Calculations on the gas-phase reaction HF + SiH3OSiOSiH3 → SiHF(OSiH3)2 (second reactant: a molecular model of a twofold Si, which is a silylene; surface modeled: silica) with transition-state theory with Eckart tunneling on CCSD(T)//ωB97X-D3(BJ) (remark: not checked against measurements) yield a log10 of the high-pressure-limit rate constant (cm³ molecule⁻¹ s⁻¹) at 100 °C of -22.5, a log10 of the high-pressure-limit rate constant (cm³ molecule⁻¹ s⁻¹) at 200 °C of -20.6, a log10 of the high-pressure-limit rate constant (cm³ molecule⁻¹ s⁻¹) at 300 °C of -19.3 and a log10 of the high-pressure-limit rate constant (cm³ molecule⁻¹ s⁻¹) at 400 °C of -18.3.
Calculations on SiH2Cl2 oxidative addition at the iridium center of Ir(acac)(CO)2 yielding IrH(SiHCl2)(acac)(CO)2 in the gas phase (acac: acetylacetonate) with transition-state theory with Eckart tunneling on r2SCAN-D4//ωB97X-D3(BJ) (remark: the same calculation in ωB97M-V missed its lab check on rates; may be far slower at low pressure) yield a log10 of the high-pressure-limit rate constant (cm³ molecule⁻¹ s⁻¹) at 100 °C of -21.3, a log10 of the high-pressure-limit rate constant (cm³ molecule⁻¹ s⁻¹) at 200 °C of -20.0, a log10 of the high-pressure-limit rate constant (cm³ molecule⁻¹ s⁻¹) at 300 °C of -19.2 and a log10 of the high-pressure-limit rate constant (cm³ molecule⁻¹ s⁻¹) at 400 °C of -18.5.
Calculations on the gas-phase proton-transfer reaction TaBr5 + HCOOH → Ta(HCOO)Br4 + HBr with transition-state theory with Eckart tunneling on r2SCAN-D4//ωB97X-D3(BJ) (remark: the same calculation in ωB97M-V missed its lab check on rates; overstated, as the saddle lies below the reactants; another path may be far faster) yield a log10 of the high-pressure-limit rate constant (cm³ molecule⁻¹ s⁻¹) at 100 °C of -14.2, a log10 of the high-pressure-limit rate constant (cm³ molecule⁻¹ s⁻¹) at 200 °C of -14.1, a log10 of the high-pressure-limit rate constant (cm³ molecule⁻¹ s⁻¹) at 300 °C of -14.0 and a log10 of the high-pressure-limit rate constant (cm³ molecule⁻¹ s⁻¹) at 400 °C of -14.0.
With transition-state theory with Eckart tunneling on PBE0-D3(BJ)//ωB97X-D3(BJ), we obtain for the gas-phase reaction MoO2Br2 + Si(OOH)(OSiH3)3 → MoO(OOSi(OSiH3)3)(OH)Br2 (second reactant: a molecular model of a hydroperoxide; surface modeled: silica) (remark: not checked against measurements; another of the model's groups binds in the highest saddle, which may lie too low) a log10 of the high-pressure-limit rate constant (cm³ molecule⁻¹ s⁻¹) at 100 °C of -24.1, a log10 of the high-pressure-limit rate constant (cm³ molecule⁻¹ s⁻¹) at 200 °C of -22.7, a log10 of the high-pressure-limit rate constant (cm³ molecule⁻¹ s⁻¹) at 300 °C of -21.8 and a log10 of the high-pressure-limit rate constant (cm³ molecule⁻¹ s⁻¹) at 400 °C of -21.1.
With transition-state theory with Eckart tunneling on r2SCAN-D4//ωB97X-D3(BJ), we obtain for the gas-phase protolysis Al(CH3)3 + N2H4 → Al(NH2NH)(CH3)2 + CH4 (remark: the same calculation in ωB97M-V missed its lab check on rates) a log10 of the high-pressure-limit rate constant (cm³ molecule⁻¹ s⁻¹) at 100 °C of -14.0, a log10 of the high-pressure-limit rate constant (cm³ molecule⁻¹ s⁻¹) at 200 °C of -13.9, a log10 of the high-pressure-limit rate constant (cm³ molecule⁻¹ s⁻¹) at 300 °C of -13.8 and a log10 of the high-pressure-limit rate constant (cm³ molecule⁻¹ s⁻¹) at 400 °C of -13.7.
Calculations on the gas-phase formation of Hf(SiH3)I3 and SiH3I from HfI4 and Si2H6 by silylation with transition-state theory with Eckart tunneling on r2SCAN-D4//ωB97X-D3(BJ) (remark: not checked against measurements) yield a log10 of the high-pressure-limit rate constant (cm³ molecule⁻¹ s⁻¹) at 100 °C of -34.9, a log10 of the high-pressure-limit rate constant (cm³ molecule⁻¹ s⁻¹) at 200 °C of -30.5, a log10 of the high-pressure-limit rate constant (cm³ molecule⁻¹ s⁻¹) at 300 °C of -27.7 and a log10 of the high-pressure-limit rate constant (cm³ molecule⁻¹ s⁻¹) at 400 °C of -25.7.
Calculations on the formation of Rh(CH2CHCH2)2(N(CH3)2) and SiH3CH2CHCH2 from Rh(CH2CHCH2)3 and SiH3N(CH3)2 by gas-phase ligand exchange with transition-state theory with Eckart tunneling on ωB97M-V//ωB97X-D3(BJ) (remark: not checked against measurements) yield a log10 of the high-pressure-limit rate constant (cm³ molecule⁻¹ s⁻¹) at 100 °C of -35.2, a log10 of the high-pressure-limit rate constant (cm³ molecule⁻¹ s⁻¹) at 200 °C of -31.4, a log10 of the high-pressure-limit rate constant (cm³ molecule⁻¹ s⁻¹) at 300 °C of -29.0 and a log10 of the high-pressure-limit rate constant (cm³ molecule⁻¹ s⁻¹) at 400 °C of -27.2.
Calculations on the gas-phase reaction MoO2Br2 + Si(OH)(NH2)3 → MoO2(OSi(NH2)3)Br + HBr (second reactant: a molecular model of a silanol on nitride; surface modeled: silicon nitride) with transition-state theory with Eckart tunneling on PW6B95-D3(BJ)//ωB97X-D3(BJ) (remark: not checked against measurements; another of the model's groups binds in the highest saddle, which may lie too low) yield a log10 of the high-pressure-limit rate constant (cm³ molecule⁻¹ s⁻¹) at 100 °C of -16.5, a log10 of the high-pressure-limit rate constant (cm³ molecule⁻¹ s⁻¹) at 200 °C of -16.6, a log10 of the high-pressure-limit rate constant (cm³ molecule⁻¹ s⁻¹) at 300 °C of -16.7 and a log10 of the high-pressure-limit rate constant (cm³ molecule⁻¹ s⁻¹) at 400 °C of -16.7.
With transition-state theory with Eckart tunneling on ωB97M-V//ωB97X-D3(BJ), we obtain for the gas-phase reaction MoCl5 + Si(OH)(NH2)3 → Mo(OSi(NH2)3)Cl4 + HCl (second reactant: a molecular model of a silanol on nitride; surface modeled: silicon nitride) (remark: not checked against measurements; overstated, as the saddle lies below the reactants) a log10 of the high-pressure-limit rate constant (cm³ molecule⁻¹ s⁻¹) at 100 °C of -14.2, a log10 of the high-pressure-limit rate constant (cm³ molecule⁻¹ s⁻¹) at 200 °C of -14.5, a log10 of the high-pressure-limit rate constant (cm³ molecule⁻¹ s⁻¹) at 300 °C of -14.7 and a log10 of the high-pressure-limit rate constant (cm³ molecule⁻¹ s⁻¹) at 400 °C of -14.8.
Calculations on the gas-phase reaction MoOF4 + Si(NH2)(OSiH3)3 → Mo(NHSi(OSiH3)3)(OH)F4 (second reactant: a molecular model of an amino group on oxide; surface modeled: silicon oxynitride) with transition-state theory with Eckart tunneling on ωB97M-V//ωB97X-D3(BJ) (remark: not checked against measurements) yield a log10 of the high-pressure-limit rate constant (cm³ molecule⁻¹ s⁻¹) at 100 °C of -35.8, a log10 of the high-pressure-limit rate constant (cm³ molecule⁻¹ s⁻¹) at 200 °C of -31.9, a log10 of the high-pressure-limit rate constant (cm³ molecule⁻¹ s⁻¹) at 300 °C of -29.3 and a log10 of the high-pressure-limit rate constant (cm³ molecule⁻¹ s⁻¹) at 400 °C of -27.4.
Calculations on the gas-phase ligand-exchange route leading from WO2Cl2 + SiH3N(CH3)2 to WO2(N(CH3)2)Cl + SiH3Cl with transition-state theory with Eckart tunneling on CCSD(T)//ωB97X-D3(BJ) (remark: not checked against measurements; its basis overbinds saddles with such heavy atoms, so the barrier is probably too low) yield a log10 of the high-pressure-limit rate constant (cm³ molecule⁻¹ s⁻¹) at 100 °C of -17.3, a log10 of the high-pressure-limit rate constant (cm³ molecule⁻¹ s⁻¹) at 200 °C of -17.0, a log10 of the high-pressure-limit rate constant (cm³ molecule⁻¹ s⁻¹) at 300 °C of -16.8 and a log10 of the high-pressure-limit rate constant (cm³ molecule⁻¹ s⁻¹) at 400 °C of -16.7.
Calculations on the gas-phase proton-transfer reaction TaF5 + N2H4 → Ta(NH2NH)F4 + HF with transition-state theory with Eckart tunneling on PBE0-D3(BJ)//ωB97X-D3(BJ) (remark: the same calculation in ωB97M-V missed its lab check on rates; the pair may be trapped as a complex) yield a log10 of the high-pressure-limit rate constant (cm³ molecule⁻¹ s⁻¹) at 100 °C of -16.5, a log10 of the high-pressure-limit rate constant (cm³ molecule⁻¹ s⁻¹) at 200 °C of -16.1, a log10 of the high-pressure-limit rate constant (cm³ molecule⁻¹ s⁻¹) at 300 °C of -15.7 and a log10 of the high-pressure-limit rate constant (cm³ molecule⁻¹ s⁻¹) at 400 °C of -15.4.
With transition-state theory with Eckart tunneling on r2SCAN-D4//ωB97X-D3(BJ), we obtain for the gas-phase reaction CoCp(CO) + Si(OH)(CH3)(OSiH3)2 → CoH(OSi(CH3)(OSiH3)2)Cp(CO) (second reactant: a molecular model of a silanol beside a methyl; surface modeled: a low-k organosilicate) (remark: not checked against measurements; needs a change of spin, so may be far slower) a log10(k_∞/cm³ molecule⁻¹ s⁻¹) at 100 °C on the singlet surface of -21.6, a log10(k_∞/cm³ molecule⁻¹ s⁻¹) at 200 °C on the singlet surface of -20.9, a log10(k_∞/cm³ molecule⁻¹ s⁻¹) at 300 °C on the singlet surface of -20.3 and a log10(k_∞/cm³ molecule⁻¹ s⁻¹) at 400 °C on the singlet surface of -19.9.
With transition-state theory with Eckart tunneling on PBE0-D3(BJ)//ωB97X-D3(BJ), we obtain for the gas-phase reaction CH3CH2SH + Si(OCH3)(OSiH3)3 → Si(OH)(OSiH3)3 + CH3CH2SCH3 (second reactant: a molecular model of a methoxy group; surface modeled: silica) (remark: not checked against measurements) a log10 of the high-pressure-limit rate constant (cm³ molecule⁻¹ s⁻¹) at 100 °C of -53.5, a log10 of the high-pressure-limit rate constant (cm³ molecule⁻¹ s⁻¹) at 200 °C of -45.6, a log10 of the high-pressure-limit rate constant (cm³ molecule⁻¹ s⁻¹) at 300 °C of -40.4 and a log10 of the high-pressure-limit rate constant (cm³ molecule⁻¹ s⁻¹) at 400 °C of -36.8.
With transition-state theory with Eckart tunneling on PBE0-D3(BJ)//ωB97X-D3(BJ), we obtain for the gas-phase insertion TiBr4 + SiCl2 → Ti(SiBrCl2)Br3 (remark: the same calculation in ωB97M-V missed its lab check on rates; part of the path wasn't followed, so the barrier may be higher; may be far slower at low pressure) a log10 of the high-pressure-limit rate constant (cm³ molecule⁻¹ s⁻¹) at 100 °C of -16.3, a log10 of the high-pressure-limit rate constant (cm³ molecule⁻¹ s⁻¹) at 200 °C of -15.9, a log10 of the high-pressure-limit rate constant (cm³ molecule⁻¹ s⁻¹) at 300 °C of -15.6 and a log10 of the high-pressure-limit rate constant (cm³ molecule⁻¹ s⁻¹) at 400 °C of -15.4.
Calculations on the gas-phase reaction MoO2Br2 + Si(OH)(OSiH3)3 → MoO2(OSi(OSiH3)3)Br + HBr (second reactant: a molecular model of a lone silanol; surface modeled: silica) with transition-state theory with Eckart tunneling on PW6B95-D3(BJ)//ωB97X-D3(BJ) (remark: not checked against measurements) yield a log10 of the high-pressure-limit rate constant (cm³ molecule⁻¹ s⁻¹) at 100 °C of -21.4, a log10 of the high-pressure-limit rate constant (cm³ molecule⁻¹ s⁻¹) at 200 °C of -20.6, a log10 of the high-pressure-limit rate constant (cm³ molecule⁻¹ s⁻¹) at 300 °C of -20.0 and a log10 of the high-pressure-limit rate constant (cm³ molecule⁻¹ s⁻¹) at 400 °C of -19.5.
With transition-state theory with Eckart tunneling on r2SCAN-D4//ωB97X-D3(BJ), we obtain for the gas-phase oxidative addition Ir(MeCp) + NH3 → IrH(MeCp)(NH2) (remark: the same calculation in ωB97M-V missed its lab check on rates; in ωB97M-V at 300 °C it's limited by collisions, so only an upper bound; needs a change of spin, so may be far slower; overstated, as the saddle lies below the reactants; may be far slower at low pressure; strong spin-orbit coupling is left out) a log10 k (k in cm³ molecule⁻¹ s⁻¹, 100 °C, triplet path, high-pressure limit) of -9.3, a log10 k (k in cm³ molecule⁻¹ s⁻¹, 200 °C, triplet path, high-pressure limit) of -9.2, a log10 k (k in cm³ molecule⁻¹ s⁻¹, 300 °C, triplet path, high-pressure limit) of -9.2 and a log10 k (k in cm³ molecule⁻¹ s⁻¹, 400 °C, triplet path, high-pressure limit) of -9.1.
Calculations on the gas-phase abstraction Ni(acac)2 + CH3 → Ni(CH3C(O)CHC(CH2)O)(acac) + CH4 (acac: acetylacetonate) with transition-state theory with Eckart tunneling on PBE0-D3(BJ)//ωB97X-D3(BJ) (remark: not checked against measurements; a ground state's spin is unsure) yield a log10 of the high-pressure-limit rate constant (cm³ molecule⁻¹ s⁻¹) at 100 °C of -16.2, a log10 of the high-pressure-limit rate constant (cm³ molecule⁻¹ s⁻¹) at 200 °C of -15.7, a log10 of the high-pressure-limit rate constant (cm³ molecule⁻¹ s⁻¹) at 300 °C of -15.3 and a log10 of the high-pressure-limit rate constant (cm³ molecule⁻¹ s⁻¹) at 400 °C of -15.0.
Calculations on the formation of MoO(BCl2O)ClF2 from MoO2F2 and BCl3 via gas-phase addition with transition-state theory with Eckart tunneling on r2SCAN-D4//ωB97X-D3(BJ) (remark: not checked against measurements; a lower saddle may exist; may be far slower at low pressure) yield a log10 of the high-pressure-limit rate constant (cm³ molecule⁻¹ s⁻¹) at 100 °C of -16.2, a log10 of the high-pressure-limit rate constant (cm³ molecule⁻¹ s⁻¹) at 200 °C of -15.8, a log10 of the high-pressure-limit rate constant (cm³ molecule⁻¹ s⁻¹) at 300 °C of -15.5 and a log10 of the high-pressure-limit rate constant (cm³ molecule⁻¹ s⁻¹) at 400 °C of -15.3.
Calculations on the gas-phase formation of MoO2(SiHCl2)Br and HBr from MoO2Br2 and SiH2Cl2 by silylation with transition-state theory with Eckart tunneling on ωB97M-V//ωB97X-D3(BJ) (remark: not checked against measurements) yield a log10 of the high-pressure-limit rate constant (cm³ molecule⁻¹ s⁻¹) at 100 °C of -38.1, a log10 of the high-pressure-limit rate constant (cm³ molecule⁻¹ s⁻¹) at 200 °C of -33.1, a log10 of the high-pressure-limit rate constant (cm³ molecule⁻¹ s⁻¹) at 300 °C of -29.8 and a log10 of the high-pressure-limit rate constant (cm³ molecule⁻¹ s⁻¹) at 400 °C of -27.5.
Calculations on the gas-phase ligand-exchange reaction MoF6 + SiH(CH3)3 → MoHF5 + SiF(CH3)3 with transition-state theory with Eckart tunneling on r2SCAN-D4//ωB97X-D3(BJ) (remark: not checked against measurements; part of the path wasn't followed, so the barrier may be higher) yield a log10 of the high-pressure-limit rate constant (cm³ molecule⁻¹ s⁻¹) at 100 °C of -22.7, a log10 of the high-pressure-limit rate constant (cm³ molecule⁻¹ s⁻¹) at 200 °C of -20.9, a log10 of the high-pressure-limit rate constant (cm³ molecule⁻¹ s⁻¹) at 300 °C of -19.8 and a log10 of the high-pressure-limit rate constant (cm³ molecule⁻¹ s⁻¹) at 400 °C of -19.0.
Calculations on the gas-phase reaction HF + Si(NH2)3 → H + SiF(NH2)3 (second reactant: a molecular model of a K centre, which is a threefold Si with an unpaired electron; surface modeled: silicon nitride) with transition-state theory with Eckart tunneling on ωB97M-V//ωB97X-D3(BJ) (remark: not checked against measurements) yield a log10 of the high-pressure-limit rate constant (cm³ molecule⁻¹ s⁻¹) at 100 °C of -18.4, a log10 of the high-pressure-limit rate constant (cm³ molecule⁻¹ s⁻¹) at 200 °C of -17.3, a log10 of the high-pressure-limit rate constant (cm³ molecule⁻¹ s⁻¹) at 300 °C of -16.6 and a log10 of the high-pressure-limit rate constant (cm³ molecule⁻¹ s⁻¹) at 400 °C of -16.1.
With transition-state theory with Eckart tunneling on CCSD(T)//ωB97X-D3(BJ), we obtain for the gas-phase proton-transfer reaction SiHCl3 + (CH3)3CNH2 → SiCl3NHC(CH3)3 + H2 (remark: the same calculation in ωB97M-V missed its lab check on rates) a log10 of the high-pressure-limit rate constant (cm³ molecule⁻¹ s⁻¹) at 100 °C of -35.7, a log10 of the high-pressure-limit rate constant (cm³ molecule⁻¹ s⁻¹) at 200 °C of -31.6, a log10 of the high-pressure-limit rate constant (cm³ molecule⁻¹ s⁻¹) at 300 °C of -28.8 and a log10 of the high-pressure-limit rate constant (cm³ molecule⁻¹ s⁻¹) at 400 °C of -26.8.
With transition-state theory with Eckart tunneling on PW6B95-D3(BJ)//ωB97X-D3(BJ), we obtain for the gas-phase abstraction MoH2Cp2 + O → MoHCp2 + OH (remark: not checked against measurements; in ωB97M-V at 300 °C it's limited by collisions, so only an upper bound; overstated, as the saddle lies below the reactants; the pair may be trapped as a complex) a log10 of the high-pressure-limit rate constant (cm³ molecule⁻¹ s⁻¹) at 100 °C of -9.2, a log10 of the high-pressure-limit rate constant (cm³ molecule⁻¹ s⁻¹) at 200 °C of -9.2, a log10 of the high-pressure-limit rate constant (cm³ molecule⁻¹ s⁻¹) at 300 °C of -9.2 and a log10 of the high-pressure-limit rate constant (cm³ molecule⁻¹ s⁻¹) at 400 °C of -9.1.